{"formula": "Cu₂ZnSiSe₄", "sg": "Pmn2₁, #31", "xc": "a fit to the RPA's screening (on r2SCAN's bands)", "inverse range of the screening [Å⁻¹]": 1.25}
{"formula": "CuMg2InS4", "sg": "I-42m", "case": "(101) surface", "xc": "r²SCAN", "surface energy [J/m2]": 0.67}
{"formula": "CaCd₂As₂", "sg": "P-3m1, #164", "case": "(10-12) surface plane", "xc": "r²SCAN", "surface energy [J/m2]": 0.65}
{"formula": "Mn₂CrI₄Br₂", "sg": "C2/m, #12", "xc": "r²SCAN", "bulk modulus [GPa]": 12}